Crystal & Case & Theory & Remark & ¹⁷O quadrupole coupling constant (C_Q) [MHz] & Quadrupolar asymmetry parameter η$_{Q}$ \\
\hline
InGaZnO$_{4}$ (amorphous) & O atom (bonded to 1 In and 2 Ga; 3.26 Å from the defect) at interstitial H (charge +1; as a hydroxyl; nearest metals In at 2.6 Å, Ga at 2.7 Å, Zn at 2.7 Å, Zn at 2.8 Å and Ga at 3.0 Å) & r²SCAN & such values missed their lab check; a learned potential made the glass & 4.97 & 0.28 \\